First-principles data

With HSE06 hybrid DFT, we obtain for SrCaPb in Pnma a calculated smallest direct gap of 0.659 eV.
Calculations on Bi2LaGaO6 in R3 with r2SCAN meta-GGA yield a volume of 14.8 Å³/atom.
Calculations on ScBi$_3$Fe$_2$O$_9$ in C2/m with DFT (PBEsol) yield a magnetic moment of 0.38 μB/atom.
Calculations on Ba$_3$Ag$_2$Sb$_4$ in C2/m (sheared by +3% between the [001] and [010] axes) with HSE06 hybrid DFT yield a calculated band gap of 0.00 eV.